crystal	space group	method	result
Ti5Ta2Al2	C2/m	r2SCAN	elastic constant (C11) 179 GPa; elastic constant (C12) 123 GPa; elastic constant (C13) 76.1 GPa; elastic constant (C22) 158 GPa; elastic constant (C23) 118 GPa; elastic constant (C33) 201 GPa
K2NaAlAs2	Ibam	r2SCAN+rVV10	elastic constant (C44) 12.1 GPa; elastic constant (C55) 26.2 GPa; elastic constant (C66) 13.3 GPa
tetragonal Cd4MgS5	I-4, tetragonal	r2SCAN+rVV10	elastic constant (C16) 8.0 GPa
BaNdZn3GaO7	P63mc	r2SCAN	elastic constant (C11) 182 GPa; elastic constant (C12) 113 GPa; elastic constant (C13) 90.8 GPa; elastic constant (C33) 164 GPa; elastic constant (C44) 36.6 GPa
monoclinic Sc6P2Se3S	C2/m, monoclinic	r2SCAN	elastic constant (C11) 205 GPa; elastic constant (C12) 34.2 GPa; elastic constant (C13) 41.0 GPa; elastic constant (C22) 175 GPa; elastic constant (C23) 73.7 GPa; elastic constant (C33) 166 GPa
triclinic AgSn4P6O24	P-1, triclinic	r2SCAN	elastic constant (C11) 120 GPa; elastic constant (C12) 16.3 GPa; elastic constant (C13) 52.2 GPa; elastic constant (C22) 122 GPa; elastic constant (C23) 57.4 GPa; elastic constant (C33) 129 GPa
albertiniite (FeSO3·3H2O)	-	r2SCAN+U+rVV10	elastic constant (C11) 54.8 GPa; elastic constant (C12) 23.5 GPa; elastic constant (C13) 29.8 GPa; elastic constant (C22) 68.3 GPa; elastic constant (C23) 32.1 GPa; elastic constant (C33) 62.0 GPa
rhombohedral ZnPt3Ca2	R-3m, rhombohedral	r2SCAN	elastic constant (C11) 220 GPa; elastic constant (C12) 80.6 GPa; elastic constant (C13) 78.3 GPa; elastic constant (C33) 201 GPa; elastic constant (C44) 37.2 GPa; elastic constant (C14) 8.4 GPa